According to r2SCAN, the oxygen self-interstitial next to a zirconium atom occupying a hafnium lattice site in monoclinic HfO2 (charge +2) (remark: such values missed their lab check, which had only other elements; the frozen core may make Hf's shifts 10 to 20% too large) has an initial-state Hf 4f binding-energy shift from the perfect crystal (one atom 2.6 Å from the defect's centre) of 0.75 eV, an initial-state Hf 4f binding-energy shift from the perfect crystal (one atom 3.0 Å from the defect's centre) of 0.43 eV and an initial-state Hf 4f binding-energy shift from the perfect crystal (one atom 4.6 Å from the defect's centre) of 0.58 eV.
According to r2SCAN, F on O's site next to Mg on Hf's site in HfZrO4 (Pc) (polar orthorhombic phase, Hf and Zr in alternate (001) planes, charge -1, on the O site with 2 Hf at 2.04 to 2.13 Å and 1 Zr at 2.17 Å) (remark: such values missed their lab check, which had only other elements; the frozen core may make Hf's shifts 10 to 20% too large) has an initial-state Hf 4f binding-energy shift from the perfect crystal (one atom 3.0 Å from the defect's centre) of 0.06 eV and an initial-state Hf 4f binding-energy shift from the perfect crystal (one atom 3.8 Å from the defect's centre) of -0.28 eV.